Simulation summary

melt-quenched amorphous Zr–Ti–Ta–O (18.8 at.% Zr, 12.2 at.% Ti, 2 at.% Ta and 67 at.% O) was studied in DFT-r2SCAN (remark: a learned potential made the glass), where its low-frequency dielectric constant equals 24.7. melt-quenched amorphous Hf–La–Si–O (20.9 at.% Hf, 9.4 at.% La, 4.5 at.% Si and 65.1 at.% O) was studied in DFT-r2SCAN (remark: a learned potential made the glass), where its low-frequency dielectric constant equals 18.1. melt-quenched amorphous Hf–Ti–Zr–O (27.7 at.% Hf, 3 at.% Ti, 2.7 at.% Zr and 66.7 at.% O) was studied in DFT-r2SCAN (remark: a learned potential made the glass), where its low-frequency dielectric constant equals 20.1. Within DFT-r2SCAN, melt-quenched amorphous SiN₁.₁₇₄ (2.934 g/cm3) (remark: a learned potential made the glass) is found to have a low-frequency dielectric constant of 11.3. melt-quenched amorphous SiN:H (64 at.% Si, 9 at.% N and 27 at.% H, 2.093 g/cm3) was studied in DFT-r2SCAN (remark: a learned potential made the glass), where its low-frequency dielectric constant equals 11.6. Within DFT-r2SCAN, melt-quenched amorphous Zn–In–Sn–O (17.5 at.% Zn, 14.6 at.% In, 9.6 at.% Sn and 58.4 at.% O) (remark: a learned potential made the glass) is found to have a low-frequency dielectric constant of 15.5. Within DFT-r2SCAN, melt-quenched amorphous GeTeSe (atomic ratio Ge:Te:Se = 26:31:43) (remark: a learned potential made the glass) is found to have a low-frequency dielectric constant of 11.7. Within DFT-r2SCAN, melt-quenched amorphous Zr–Ti–O (21.7 at.% Zr, 11.7 at.% Ti and 66.7 at.% O) (remark: a learned potential made the glass) is found to have a low-frequency dielectric constant of 25.3. melt-quenched amorphous Al–Y–Si–O (19.6 at.% Al, 10.7 at.% Y, 8.1 at.% Si and 61.6 at.% O) was studied in DFT-r2SCAN (remark: a learned potential made the glass), where its low-frequency dielectric constant equals 10.3. melt-quenched amorphous Si–B–Al–Zn–O (22.9 at.% Si, 8.6 at.% B, 2.5 at.% Al, 1.8 at.% Zn and 64.2 at.% O) was studied in DFT-r2SCAN (remark: a learned potential made the glass), where its low-frequency dielectric constant equals 4.12. melt-quenched amorphous GeTeSe (atomic ratio Ge:Te:Se = 49:23:28) was studied in DFT-r2SCAN (remark: a learned potential made the glass), where its low-frequency dielectric constant equals 25.1. Within DFT-r2SCAN, melt-quenched amorphous Si–Al–Y–O–N (20.8 at.% Si, 15.5 at.% Al, 4.5 at.% Y, 35 at.% O and 24.3 at.% N) (remark: a learned potential made the glass) is found to have a low-frequency dielectric constant of 9.15. melt-quenched amorphous Nb–Pb–Si–Te–O (11.2 at.% Nb, 10.5 at.% Pb, 2.4 at.% Si, 10.8 at.% Te and 65 at.% O) was studied in DFT-r2SCAN (remark: a learned potential made the glass), where its low-frequency dielectric constant equals 23.1. Within DFT-r2SCAN, melt-quenched amorphous Si–Ca–Al–O–N (27.2 at.% Si, 10.9 at.% Ca, 3.8 at.% Al, 32.6 at.% O and 25.6 at.% N) (remark: a learned potential made the glass) is found to have a low-frequency dielectric constant of 9.29. melt-quenched amorphous Lu–Hf–Ti–O (13.1 at.% Lu, 12.1 at.% Hf, 10.3 at.% Ti and 64.5 at.% O) was studied in DFT-r2SCAN (remark: a learned potential made the glass), where its low-frequency dielectric constant equals 18.5. melt-quenched amorphous Zn–Sn–Si–Hf–O (25 at.% Zn, 9.6 at.% Sn, 5 at.% Si, 2.1 at.% Hf and 58.3 at.% O) was studied in DFT-r2SCAN (remark: a learned potential made the glass), where its low-frequency dielectric constant equals 11.4.